DFT results

ThHfN2 (R-3m)
functional: Eliashberg theory (on r2SCAN's linear response, with PBEsol's spin-orbit correction)
r2SCAN electronic specific heat coefficient γ, including any spin-orbit correction: 3.03 mJ/(mol K²)
superconducting transition temperature from anisotropic Eliashberg theory in r2SCAN, including any correction for spin-orbit coupling: 0.0 K
electron-phonon coupling constant λ: 0.286
isotropic Eliashberg T_c (r2SCAN, SOC-corrected where applicable): 0.0 K
λ⟨ω²⟩ (r2SCAN, with any SOC correction): 479 meV²
ω_log: 29.5 meV

Sc4Se3S (R-3m), spin-orbit: if heavy
functional: r2SCAN with the coupling to phonons
r2SCAN electronic specific heat coefficient γ, including any spin-orbit correction: 16.07 mJ/(mol K²)